| compound | functional | remark | result |
|---|---|---|---|
| P4/mmm TaRu(101)/I4/mcm Hf₂Si(001) stack, lattice match 2 | r2SCAN+rVV10 | - | work of separation (WoS) 4.28 J m⁻²; shortest nearest-neighbour distance across the interface 2.60 angstrom; work function of TaRu minus that of Hf₂Si 0.277 eV |
| Cmc2₁ MoP₂(111)/Pnma Sb₂S₃(100) stack, lattice match 2 | r2SCAN+rVV10 | this method failed a lab check: work of separation | work of separation (WoS) 0.517 J m⁻² |
| I41/amd Sn(101) on R-3m KPrO2(10-14), fit 3 | r2SCAN+rVV10 | this method failed a lab check: work of separation | work of separation (WoS) 0.645 J m⁻² |
| P-3m1 SrMg₂Bi₂(0001)/F-43m InP(111)B stack | r2SCAN+rVV10 | - | work of separation (WoS) 1.18 J m⁻²; shortest nearest-neighbour distance across the interface 2.52 angstrom; interfacial dipole energy -1.01 eV |